DFT results

Crystal	Space group	Case	Theory	Remark	Result
AlGaSe3SrTe	Aem2, orthorhombic	-	r²SCAN+D3(BJ)-ATM+SOC	-	harmonic mean of the directional hole effective masses 0.758 m_0
Ga3InP3Sb	P3m1, trigonal	biaxial ε_∥ = -1.6%, (11-20) plane	r²SCAN	without LO-TO splitting	highest Γ-point phonon frequency 382 1/cm
CuAu-type GaInP2	-	-0.5% axial strain in the [001] direction	PBEsol	-	ΔE vs. the undeformed cell 0.135 meV/atom; uniaxial normal stress (compression negative) -0.367 GPa
S4SiZn2	Fd-3m, cubic	-	BEEF-vdW	-	formation enthalpy -0.54 eV/atom
As3In8P4Sb	P3m1, trigonal	-	PET-MAD-S 1.6+D3(BJ) (machine-learned potential)	-	second-order elastic constant C44 22.02 GPa; VRH Poisson's ratio 0.309; hardness (Vickers, empirical estimate) 3.977 GPa; longitudinal acoustic velocity (polycrystalline average) 4.254 km/s; transverse wave speed c_T in a polycrystalline solid 2.236 km/s; Debye temperature (elastic) 247.0 K
cubic double perovskite MnO6Sr2Te	-	-	BEEF-vdW	not the ground state	net magnetic moment μ 0.50 μB/atom
MgZn2S3	R3m	-	HSE06	-	calculated VBM–CBM gap 3.68 eV
TeO3	P6322	-	WC	-	energy per atom referenced to the R-3c structure 71.39 meV/atom
MnO6SnSr2	I4/m, tetragonal	-	PBEsol+DMFT	-	max. long-lived d moment (PM state) 2.972 μ_B; largest instantaneous d-shell magnetic moment 3.169 μ_B
C2HfSi	P6_3mc, hexagonal	-	r²SCAN	-	harmonic mean of the directional hole effective masses 0.503 m_0
Al3InP3Sb	P3m1, trigonal	-	rev-vdW-DF2	-	second-order elastic constant C13 32.68 GPa; second-order elastic constant C33 142.0 GPa; second-order elastic constant C44 28.55 GPa; VRH Poisson's ratio 0.271; hardness (Vickers, empirical estimate) 5.401 GPa; longitudinal acoustic velocity (polycrystalline average) 5.701 km/s
Ba2F2Te2Zn	P-4m2, tetragonal	-	AK13	-	electron band mass 0.41 m_0